| crystal | system | functional | kinetic energy of the O along the normal (at 5.07 fs) [eV] | kinetic energy of the O along the normal (at 10.69 fs) [eV] | kinetic energy of the O along the normal (at 16.22 fs) [eV] | kinetic energy of the O along the normal (at 24.2 fs) [eV] | kinetic energy of the O along the normal (at 33.48 fs) [eV] | kinetic energy of the O along the normal (at 44.23 fs) [eV] |
|---|---|---|---|---|---|---|---|---|
| surface obtained by adding 2.2 O atoms per nm² to bare Al(110) | recoil ejection of O from the surface, one trajectory with 9.691 eV imparted along the outward normal to the topmost atom, O, held to the surface by 3 O-Al bonds, 0.90 nm² surface cell at 0 K | r2SCAN molecular dynamics | 8.60 | 6.29 | 4.31 | 2.98 | 2.11 | 1.56 |